Calculations on Sn3STe2 [I4/mmm] with MACE-MPA-0 (machine-learned potential) yield an elastic stiffness constant C44 of 10.64 GPa, a ν (Hill average) of 0.293, a polycrystalline P-wave velocity of 3.387 km/s, a v_t (polycrystal) of 1.833 km/s and an elastic Debye temperature θ_D of 195.5 K.
Calculations on trigonal GaAl₂PAs₂ [P3m1] (under uniaxial strain of -1.5% in the [0001] direction) with PBEsol+D3 yield a volume per atom of 21.6 Å³ per atom.